Relaxed structures from a DFT study of Cu on Ga's site at the Ga core of the Lomer edge dislocation in GaP (F-43m)

They can include metastable forms and reference structures, such as a clean host or a free molecule. Learned potentials proposed many of the starting structures, and made any amorphous part.

The defect in the dipole's cell (CuGa279P280), relaxed in r2SCAN:
560
Lattice="19.1433 -19.3605 -1.9294 19.1434 19.3605 1.9258 0 0 15.4207" pbc="T T T"
Ga 19.183 -17.298 -0.002
P 17.372 -15.87 -0.002
P 21.198 -15.92 0
Ga 19.659 -11.772 -0.001
Ga 23.497 -11.802 0.003
Ga 15.911 -11.674 -0.001
Ga 12.147 -11.511 -0.001
P 21.592 -10.387 -0.003
P 25.486 -10.444 -0.004
P 10.207 -10.259 -0.002
P 14.078 -10.265 -0.002
P 17.82 -10.337 -0.002
Ga 8.288 -6.428 -0.005
Ga 12.126 -6.428 -0.006
Ga 15.873 -6.31 -0.001
Ga 19.591 -6.221 -0.003
Ga 23.445 -6.206 -0.003
Ga 27.376 -6.128 -0.001
Ga 31.325 -6.128 -0.001
P 10.207 -5.185 -0.017
P 6.463 -5.024 -0.002
P 13.95 -5.024 -0.003
P 17.654 -4.838 -0.003
P 21.463 -4.822 -0.003
P 25.351 -4.769 -0.003
P 33.35 -4.769 -0.003
P 29.351 -4.656 -0.003
Ga 8.997 -1.17 -0.03
Ga 11.416 -1.17 -0.031
Ga 5.329 -0.78 -0.006
Ga 15.084 -0.78 -0.006
Ga 1.478 -0.707 0
Ga 18.936 -0.707 -0.002
Ga 22.824 -0.668 -0.002
Ga 35.877 -0.668 -0.003
Ga 26.778 -0.578 -0.003
Ga 31.923 -0.577 -0.003
P 18.8 -18.644 1.926
Ga 17.587 -14.508 1.926
Ga 21.404 -14.546 1.925
P 23.406 -13.204 1.924
P 19.543 -13.14 1.925
P 15.837 -12.998 1.926
Ga 10.207 -8.972 1.926
Ga 14.072 -8.975 1.926
Ga 17.825 -8.998 1.926
Ga 21.598 -8.998 1.925
Ga 25.478 -9.021 1.924
P 8.271 -7.712 1.925
P 12.143 -7.712 1.925
P 15.945 -7.626 1.926
P 19.687 -7.589 1.925
P 23.524 -7.605 1.925
P 27.416 -7.561 1.925
Ga 10.207 -3.93 1.914
Ga 6.56 -3.72 1.929
Ga 13.854 -3.72 1.928
Ga 17.462 -3.482 1.925
Ga 21.278 -3.449 1.925
Ga 25.218 -3.373 1.925
Ga 33.484 -3.373 1.925
Ga 29.351 -3.227 1.925
P 8.473 -2.453 1.885
P 11.941 -2.453 1.884
P 4.923 -2.12 1.925
P 15.49 -2.119 1.925
P 19.275 -2.058 1.926
P 23.137 -2.03 1.926
P 35.564 -2.03 1.925
P 27.148 -1.928 1.925
P 31.553 -1.928 1.925
Ga 7.928 1.855 1.92
Ga 12.484 1.855 1.923
Ga 3.918 2.029 1.927
Ga 16.496 2.029 1.927
Ga 20.375 2.062 1.926
Ga 24.168 2.117 1.926
Ga 34.534 2.118 1.924
Ga 27.7 2.572 1.925
Ga 31.002 2.572 1.925
P 6.022 3.331 1.941
P 14.39 3.331 1.944
P 18.359 3.441 1.928
P 22.186 3.49 1.926
P 25.756 3.767 1.925
P 32.946 3.768 1.925
P 29.351 4.118 1.925
Ga 16.06 7.557 1.933
Ga 19.899 7.588 1.927
Ga 23.647 7.686 1.926
Ga 27.411 7.849 1.925
P 10.207 8.878 1.935
P 14.07 8.914 1.928
P 17.965 8.972 1.927
P 21.738 9.023 1.926
P 25.479 9.095 1.925
Ga 19.966 13.139 1.926
Ga 23.684 13.05 1.927
Ga 16.113 13.154 1.927
P 18.095 14.538 1.926
P 21.903 14.522 1.925
P 10.202 2.993 2.017
Ga 8.255 7.41 1.976
Ga 12.156 7.407 1.98
Ga 23.498 -11.802 3.846
Ga 19.183 -17.298 3.853
P 17.372 -15.87 3.853
P 21.199 -15.92 3.85
Ga 19.659 -11.772 3.852
Ga 15.911 -11.674 3.853
Ga 12.147 -11.511 3.854
P 21.592 -10.387 3.852
P 25.488 -10.446 3.852
P 10.207 -10.26 3.854
P 14.078 -10.265 3.854
P 17.82 -10.337 3.853
Ga 8.29 -6.43 3.855
Ga 12.124 -6.43 3.854
Ga 15.875 -6.312 3.853
Ga 19.591 -6.221 3.853
Ga 23.445 -6.206 3.853
Ga 27.376 -6.128 3.851
Ga 31.325 -6.129 3.851
P 10.207 -5.18 3.855
P 6.464 -5.026 3.855
P 13.95 -5.026 3.854
P 17.653 -4.837 3.853
P 21.462 -4.822 3.853
P 25.351 -4.769 3.853
P 33.351 -4.769 3.853
P 29.351 -4.656 3.853
Ga 8.874 -1.292 3.855
Ga 11.539 -1.292 3.854
Ga 5.334 -0.787 3.855
Ga 15.08 -0.787 3.854
Ga 1.485 -0.707 3.855
Ga 18.929 -0.707 3.854
Ga 22.821 -0.668 3.853
Ga 35.881 -0.668 3.852
Ga 26.777 -0.578 3.853
Ga 31.925 -0.577 3.852
P 7.462 0.526 3.853
P 12.951 0.526 3.855
P 3.54 0.678 3.855
P 16.875 0.678 3.854
P 20.757 0.716 3.854
P 24.65 0.784 3.853
P 34.052 0.785 3.852
P 28.23 1.291 3.852
P 30.472 1.292 3.853
Cu 10.207 4.486 3.853
Ga 6.199 4.762 3.853
Ga 14.215 4.761 3.856
Ga 18.153 4.814 3.854
Ga 21.971 4.851 3.854
Ga 25.658 5.089 3.853
Ga 33.044 5.089 3.852
Ga 29.351 5.364 3.852
P 8.29 5.944 3.85
P 12.123 5.942 3.859
P 16.151 6.155 3.855
P 20.015 6.219 3.854
P 23.721 6.362 3.853
P 27.417 6.568 3.853
P 31.284 6.568 3.852
Ga 10.207 10.322 3.855
Ga 14.08 10.339 3.855
Ga 17.96 10.362 3.854
Ga 21.733 10.362 3.854
Ga 25.486 10.385 3.853
P 23.612 11.735 3.853
P 12.142 11.799 3.854
P 16.033 11.754 3.855
P 19.87 11.771 3.854
Ga 18.28 15.912 3.854
Ga 22.095 15.878 3.853
P 20.283 17.302 3.854
P 10.211 2.994 5.691
Ga 8.258 7.408 5.729
Ga 12.159 7.409 5.732
P 18.794 -18.644 5.78
Ga 21.407 -14.55 5.777
Ga 17.589 -14.509 5.78
P 23.415 -13.204 5.774
P 19.547 -13.141 5.779
P 15.839 -12.998 5.781
Ga 10.207 -8.972 5.782
Ga 14.072 -8.975 5.781
Ga 17.826 -8.998 5.78
Ga 21.599 -8.998 5.779
Ga 25.481 -9.023 5.775
P 8.271 -7.713 5.784
P 12.143 -7.712 5.783
P 15.946 -7.626 5.781
P 19.688 -7.589 5.781
P 23.526 -7.608 5.781
P 27.417 -7.563 5.779
Ga 10.206 -3.93 5.795
Ga 6.56 -3.72 5.781
Ga 13.854 -3.72 5.779
Ga 17.462 -3.482 5.782
Ga 21.278 -3.449 5.781
Ga 25.218 -3.373 5.78
Ga 33.483 -3.373 5.78
Ga 29.351 -3.227 5.78
P 8.472 -2.453 5.825
P 11.941 -2.453 5.825
P 4.923 -2.12 5.784
P 15.49 -2.119 5.783
P 19.275 -2.058 5.781
P 23.137 -2.03 5.781
P 35.564 -2.03 5.78
P 27.148 -1.928 5.78
P 31.553 -1.928 5.78
Ga 7.931 1.857 5.785
Ga 12.485 1.855 5.788
Ga 3.919 2.03 5.782
Ga 16.497 2.029 5.782
Ga 20.375 2.063 5.781
Ga 24.168 2.117 5.781
Ga 34.534 2.118 5.779
Ga 27.701 2.572 5.78
Ga 31.002 2.572 5.78
P 6.024 3.332 5.765
P 14.392 3.33 5.768
P 18.36 3.44 5.78
P 22.186 3.49 5.781
P 25.756 3.767 5.78
P 32.946 3.768 5.78
P 29.351 4.118 5.78
Ga 16.061 7.558 5.776
Ga 19.899 7.588 5.78
Ga 23.647 7.686 5.78
Ga 27.411 7.849 5.78
P 10.208 8.878 5.774
P 14.071 8.915 5.783
P 17.966 8.972 5.782
P 21.738 9.023 5.781
P 25.48 9.095 5.781
Ga 23.682 13.048 5.781
Ga 19.966 13.139 5.782
Ga 16.113 13.154 5.783
P 18.095 14.538 5.782
P 21.904 14.523 5.781
Ga 10.209 4.465 7.643
Ga 19.177 -17.299 7.708
P 17.369 -15.869 7.708
P 21.19 -15.917 7.707
Ga 19.661 -11.773 7.707
Ga 23.5 -11.808 7.703
Ga 15.912 -11.674 7.708
Ga 12.148 -11.511 7.709
P 25.494 -10.456 7.704
P 21.596 -10.39 7.706
P 10.207 -10.26 7.71
P 14.079 -10.266 7.709
P 17.822 -10.338 7.708
Ga 8.288 -6.428 7.715
Ga 12.126 -6.428 7.714
Ga 15.874 -6.31 7.708
Ga 19.592 -6.221 7.709
Ga 23.447 -6.207 7.708
Ga 27.378 -6.13 7.706
Ga 31.324 -6.13 7.706
P 10.207 -5.185 7.726
P 6.463 -5.025 7.712
P 13.951 -5.024 7.711
P 17.655 -4.838 7.709
P 21.464 -4.823 7.709
P 25.352 -4.77 7.708
P 33.349 -4.771 7.708
P 29.351 -4.657 7.708
Ga 8.997 -1.169 7.739
Ga 11.416 -1.17 7.739
Ga 5.33 -0.78 7.714
Ga 15.084 -0.78 7.714
Ga 1.479 -0.707 7.71
Ga 18.936 -0.707 7.709
Ga 22.824 -0.668 7.708
Ga 35.878 -0.668 7.707
Ga 26.778 -0.577 7.708
Ga 31.924 -0.577 7.707
P 7.428 0.524 7.703
P 12.987 0.522 7.706
P 3.528 0.676 7.706
P 16.887 0.675 7.706
P 20.764 0.716 7.708
P 24.653 0.785 7.708
P 34.05 0.786 7.707
P 28.23 1.292 7.708
P 30.472 1.292 7.708
Ga 6.168 4.713 7.695
Ga 14.248 4.712 7.697
Ga 18.152 4.81 7.706
Ga 21.969 4.851 7.708
Ga 25.657 5.089 7.708
Ga 33.045 5.089 7.707
Ga 29.351 5.364 7.708
P 8.25 5.978 7.687
P 12.166 5.979 7.69
P 16.143 6.156 7.705
P 20.011 6.219 7.708
P 23.719 6.362 7.708
P 27.417 6.568 7.708
P 31.285 6.568 7.707
Ga 10.207 10.319 7.696
Ga 14.077 10.338 7.706
Ga 17.959 10.361 7.709
Ga 21.732 10.362 7.708
Ga 25.486 10.385 7.709
P 23.612 11.734 7.709
P 12.141 11.797 7.708
P 16.032 11.753 7.712
P 19.869 11.77 7.709
Ga 18.28 15.912 7.71
Ga 22.095 15.878 7.71
P 20.283 17.302 7.708
P 18.793 -18.645 9.636
Ga 21.403 -14.551 9.635
Ga 17.589 -14.509 9.636
P 23.411 -13.201 9.635
P 19.546 -13.139 9.636
P 15.839 -12.998 9.636
Ga 10.207 -8.97 9.638
Ga 14.074 -8.975 9.638
Ga 17.826 -8.998 9.635
Ga 21.602 -9.001 9.635
Ga 25.486 -9.029 9.635
P 8.269 -7.715 9.641
P 12.145 -7.714 9.64
P 15.947 -7.626 9.636
P 19.691 -7.591 9.636
P 23.53 -7.612 9.635
P 27.417 -7.564 9.635
Ga 10.207 -3.888 9.643
Ga 6.571 -3.714 9.64
Ga 13.843 -3.714 9.639
Ga 17.464 -3.48 9.637
Ga 21.28 -3.448 9.635
Ga 25.22 -3.373 9.635
Ga 33.482 -3.373 9.635
Ga 29.351 -3.227 9.635
P 8.452 -2.437 9.642
P 11.961 -2.437 9.643
P 4.919 -2.124 9.638
P 15.495 -2.124 9.637
P 19.279 -2.059 9.635
P 23.14 -2.031 9.635
P 35.562 -2.031 9.635
P 27.149 -1.928 9.635
P 31.552 -1.928 9.635
Ga 7.868 1.84 9.634
Ga 12.546 1.84 9.635
Ga 3.896 2.02 9.637
Ga 16.519 2.019 9.636
Ga 20.381 2.061 9.636
Ga 24.17 2.117 9.636
Ga 34.532 2.118 9.634
Ga 27.701 2.572 9.635
Ga 31.001 2.572 9.635
P 10.207 2.993 9.615
P 5.997 3.335 9.633
P 14.417 3.334 9.634
P 18.368 3.443 9.636
P 22.189 3.491 9.636
P 25.757 3.768 9.635
P 32.945 3.768 9.635
P 29.351 4.118 9.635
Ga 8.273 7.412 9.624
Ga 12.142 7.412 9.626
Ga 16.058 7.552 9.633
Ga 19.897 7.587 9.636
Ga 23.645 7.686 9.636
Ga 27.41 7.849 9.636
P 10.207 8.883 9.633
P 14.064 8.904 9.635
P 17.961 8.97 9.636
P 21.736 9.022 9.636
P 25.478 9.094 9.636
Ga 23.684 13.05 9.635
Ga 19.965 13.138 9.637
Ga 16.112 13.153 9.638
P 18.094 14.537 9.638
P 21.903 14.522 9.637
Ga 19.177 -17.299 11.564
P 17.369 -15.869 11.564
P 21.19 -15.917 11.564
Ga 19.661 -11.772 11.564
Ga 23.499 -11.808 11.567
Ga 15.914 -11.675 11.564
Ga 12.148 -11.511 11.564
P 25.494 -10.456 11.565
P 21.596 -10.39 11.564
P 10.207 -10.261 11.565
P 14.081 -10.268 11.564
P 17.821 -10.337 11.564
Ga 8.29 -6.42 11.565
Ga 12.123 -6.42 11.564
Ga 15.874 -6.311 11.563
Ga 19.593 -6.221 11.563
Ga 23.447 -6.207 11.562
Ga 27.378 -6.13 11.564
Ga 31.323 -6.13 11.565
P 10.207 -5.172 11.565
P 6.459 -5.027 11.565
P 13.955 -5.026 11.564
P 17.656 -4.839 11.563
P 21.465 -4.823 11.562
P 25.353 -4.77 11.562
P 33.349 -4.771 11.563
P 29.351 -4.657 11.563
Ga 8.995 -1.187 11.565
Ga 11.416 -1.185 11.565
Ga 5.328 -0.783 11.565
Ga 15.085 -0.783 11.564
Ga 1.475 -0.709 11.565
Ga 18.939 -0.709 11.564
Ga 22.825 -0.668 11.563
Ga 35.876 -0.668 11.562
Ga 26.779 -0.577 11.563
Ga 31.923 -0.577 11.563
P 7.431 0.52 11.564
P 12.982 0.519 11.565
P 3.524 0.672 11.565
P 16.889 0.672 11.564
P 20.765 0.716 11.564
P 24.653 0.785 11.564
P 34.049 0.786 11.562
P 28.23 1.292 11.563
P 30.472 1.292 11.563
Ga 10.207 4.463 11.565
Ga 6.158 4.715 11.564
Ga 14.256 4.715 11.565
Ga 18.155 4.809 11.565
Ga 21.97 4.851 11.564
Ga 25.657 5.089 11.563
Ga 33.045 5.09 11.562
Ga 29.351 5.364 11.563
P 8.248 5.975 11.564
P 12.165 5.974 11.566
P 16.146 6.159 11.565
P 20.012 6.22 11.565
P 23.719 6.362 11.563
P 27.417 6.568 11.563
P 31.285 6.568 11.562
Ga 10.207 10.322 11.565
Ga 14.072 10.331 11.565
Ga 17.956 10.358 11.565
Ga 21.731 10.362 11.563
Ga 25.484 10.385 11.565
P 16.027 11.747 11.565
P 23.611 11.734 11.563
P 12.141 11.796 11.565
P 19.867 11.769 11.564
Ga 18.278 15.912 11.564
Ga 22.093 15.88 11.565
P 20.278 17.302 11.563
P 18.794 -18.645 13.492
Ga 21.406 -14.55 13.493
Ga 17.59 -14.509 13.492
P 23.415 -13.203 13.495
P 19.547 -13.14 13.492
P 15.839 -12.999 13.492
Ga 10.207 -8.97 13.491
Ga 14.073 -8.975 13.49
Ga 17.825 -8.997 13.492
Ga 21.599 -8.998 13.491
Ga 25.481 -9.022 13.494
P 8.269 -7.714 13.489
P 12.144 -7.714 13.488
P 15.946 -7.625 13.492
P 19.688 -7.589 13.49
P 23.526 -7.607 13.488
P 27.417 -7.563 13.491
Ga 10.207 -3.888 13.487
Ga 6.57 -3.714 13.49
Ga 13.843 -3.714 13.489
Ga 17.464 -3.48 13.49
Ga 21.28 -3.449 13.49
Ga 25.219 -3.373 13.49
Ga 33.482 -3.373 13.49
Ga 29.351 -3.227 13.491
P 8.452 -2.437 13.487
P 11.961 -2.437 13.486
P 4.918 -2.124 13.492
P 15.495 -2.124 13.491
P 19.279 -2.059 13.492
P 23.139 -2.031 13.491
P 35.562 -2.03 13.49
P 27.149 -1.928 13.49
P 31.552 -1.928 13.49
Ga 7.868 1.84 13.494
Ga 12.546 1.84 13.495
Ga 3.895 2.019 13.493
Ga 16.519 2.019 13.493
Ga 20.381 2.061 13.492
Ga 24.17 2.117 13.491
Ga 34.532 2.118 13.49
Ga 27.701 2.572 13.49
Ga 31.001 2.572 13.49
P 10.206 2.992 13.514
P 5.997 3.335 13.495
P 14.417 3.334 13.496
P 18.367 3.443 13.493
P 22.189 3.491 13.492
P 25.756 3.768 13.491
P 32.945 3.768 13.49
P 29.351 4.118 13.49
Ga 8.272 7.413 13.504
Ga 12.141 7.412 13.506
Ga 16.058 7.551 13.497
Ga 19.897 7.588 13.493
Ga 23.644 7.685 13.492
Ga 27.41 7.849 13.491
P 10.207 8.883 13.497
P 14.063 8.904 13.496
P 17.961 8.97 13.494
P 21.736 9.023 13.492
P 25.477 9.092 13.491
Ga 23.683 13.05 13.491
Ga 19.965 13.139 13.491
Ga 16.111 13.153 13.492
P 18.093 14.537 13.491
P 21.901 14.521 13.491
P 7.426 0.522 15.423
P 12.985 0.523 15.425
P 3.527 0.675 15.424
P 16.886 0.675 15.423
P 20.763 0.716 15.419
P 24.652 0.785 15.419
P 34.049 0.785 15.417
P 28.23 1.291 15.418
P 30.472 1.292 15.418
Ga 6.167 4.713 15.433
Ga 14.246 4.712 15.434
Ga 18.151 4.81 15.423
Ga 21.969 4.851 15.42
Ga 25.657 5.089 15.419
Ga 33.045 5.089 15.418
Ga 29.351 5.364 15.418
P 8.248 5.979 15.44
P 12.164 5.978 15.443
P 16.142 6.156 15.426
P 20.011 6.22 15.421
P 23.719 6.361 15.419
P 27.417 6.568 15.419
P 31.285 6.568 15.418
Ga 10.207 10.319 15.434
Ga 14.076 10.337 15.425
Ga 17.958 10.361 15.421
Ga 21.733 10.363 15.42
Ga 25.485 10.385 15.417
P 23.612 11.735 15.419
P 12.141 11.797 15.421
P 16.031 11.752 15.419
P 19.869 11.77 15.419
Ga 18.277 15.911 15.419
Ga 22.093 15.88 15.418
P 20.278 17.301 15.419
Ga 10.205 4.464 15.486
